DFT results

Q: What does r²SCAN give for BaLa₅Sb₆ in C2/m?
A: The shear modulus is 23 GPa and the Young's modulus is 60 GPa.

Task: estimate the r²SCAN result for Sr9Ir5O24 in R-3c.
Answer: shear modulus 42 GPa and Young's modulus 107 GPa

Task: estimate the r2SCAN+U result for VO2 in I4/m.
Answer: shear modulus 51 GPa and Young's modulus 137 GPa

Q: What does r²SCAN give for Er₃Zr₃RuPd₂ in P-62m?
A: The shear modulus is 17.1 GPa and the Young's modulus is 48.6 GPa.

Q: What does r2SCAN+rVV10 give for La₄Au₂Bi in I-42d?
A: The shear modulus is 13 GPa and the Young's modulus is 36 GPa.

Q: What does r2SCAN+rVV10 give for RbTaW₆S₁₄ in P-6?
A: The shear modulus is 22 GPa and the Young's modulus is 56 GPa.

Q: What does r²SCAN give for MoRh₂ in Cmcm?
A: The shear modulus is 146 GPa and the Young's modulus is 376 GPa.

Q: What does r²SCAN give for BeCO₃ in P4₁22?
A: The shear modulus is 30 GPa and the Young's modulus is 79 GPa.

Task: estimate the r²SCAN result for ZnBePN₃ in Cc.
Answer: shear modulus 143 GPa and Young's modulus 349 GPa

Task: estimate the r²SCAN result for Mg₂TaRu in P4/nmm.
Answer: shear modulus 68 GPa and Young's modulus 161 GPa

Task: estimate the r²SCAN result for Sc₂S₃ in Pnma.
Answer: shear modulus 49 GPa and Young's modulus 124 GPa

Q: What does r²SCAN give for AgMn2Si2Te6 in P-31c?
A: The shear modulus is 17 GPa and the Young's modulus is 44 GPa.

Q: What does r²SCAN give for V₃(PO₄)₂ in P2₁/c?
A: The shear modulus is 52 GPa and the Young's modulus is 132 GPa.

Q: What does PBEsol give for TaCu₆Ga₆ in Immm?
A: The shear modulus is 69 GPa and the Young's modulus is 178 GPa.

Task: estimate the r2SCAN+rVV10 result for K₂MoO₄ in C2/m.
Answer: shear modulus 11 GPa and Young's modulus 31 GPa

Q: What does r²SCAN give for Li₄Ba₆Sr₆Ag₂Sc₆Hf₃O₂₄Te₆ in Immm?
A: The shear modulus is 58 GPa and the Young's modulus is 143 GPa.

Q: What does r²SCAN give for Li₄NiHfO₆ in C2?
A: The shear modulus is 84 GPa and the Young's modulus is 205 GPa.

Q: What does r2SCAN+rVV10 give for Cs₂TlBiSe₃ in P2₁3?
A: The shear modulus is 6 GPa and the Young's modulus is 15 GPa.

Q: What does r²SCAN give for K₄B₉C₁₄N₅ in R3?
A: The shear modulus is 60 GPa and the Young's modulus is 147 GPa.

Task: estimate the r²SCAN result for Cu₂Cd₅InS₈ in P2.
Answer: shear modulus 17 GPa and Young's modulus 47 GPa

Q: What does r²SCAN give for NiAuSn₈ in C222?
A: The shear modulus is 27 GPa and the Young's modulus is 70 GPa.

Q: What does r²SCAN give for Ba₂MgO₂F₂ in I4/mmm?
A: The shear modulus is 37 GPa and the Young's modulus is 96 GPa.

Task: estimate the r²SCAN result for Y₃Ni₈Ge₈ in P4/mmm.
Answer: shear modulus 52 GPa and Young's modulus 138 GPa

Task: estimate the r²SCAN result for Cu₂PdPtO₄ in Pnnm.
Answer: shear modulus 45 GPa and Young's modulus 125 GPa